crystal & symmetry & case & functional & result \\
\hline
PbSi5C6 & No. 157 & - & r²SCAN & min. optical phonon freq. at Γ (imag. as negative) 163.7 cm^-1; orientation-averaged phonon thermal conductivity at 300 K 117.7 W m⁻¹ K⁻¹; lattice thermal conductivity perpendicular to the c axis at 300 K 113.7 W m⁻¹ K⁻¹; c-axis component of the lattice thermal conductivity tensor at 300 K 125.8 W m⁻¹ K⁻¹; mean phonon thermal conductivity κph at 300 K, excluding phonon-isotope scattering 123.2 W m⁻¹ K⁻¹ \\
VSi & No. 198 & - & PBEsol & B0 192 GPa \\
CuC2NH2Br & No. 2 & (010)-plane biaxial strain: -2.4% & r2SCAN+D3(BJ) & calculated bandgap energy 1.02 eV \\
PtV2S4Se2 & No. 12 & constrained to the PtNb2S4Se2 lattice & r2SCAN+D3(BJ) & min. optical phonon freq. at Γ (imag. as negative) 67.49 cm^-1 \\